Computed values

amorphous InGaZnO4, O atom (bonded to 1 In and 2 Ga; 3.63 Å from the defect) at interstitial H (charge +1; as a hydroxyl; nearest metals Ga at 2.5 Å, In at 2.6 Å, In at 2.8 Å, Zn at 2.8 Å and Ga at 2.8 Å) by HSE06 on r²SCAN geometries (remark: such values missed their lab check; a learned potential made the glass) -> quadrupole coupling C_Q of ¹⁷O -4.62 MHz